An In atom (bonded to 5 O; 3.67 Å from the defect) at an O vacancy (charge 0; the missing O was bonded to 2 In and 1 Ga; nearest metals Ga at 1.2 Å, In at 1.8 Å, In at 2.6 Å, Ga at 3.3 Å and Zn at 3.6 Å) in amorphous InGaZnO4 of low density (5.53 g/cm³) was studied in LAK on r2SCAN geometries (remark: such values missed their lab check, which had only other elements; a learned potential made the glass), where its ¹¹⁵In quadrupolar coupling constant C_Q equals -268 MHz.
An In atom (bonded to 6 O at 2.08 to 2.33 Å) in amorphous In2O3 (defect-free, quenched sample 3) was studied in r2SCAN with semicore states (remark: such values missed their lab check, which had only other elements; a learned potential made the glass; the sign means little, as η is near 1), where its ¹¹⁵In quadrupolar coupling constant C_Q equals -253 MHz.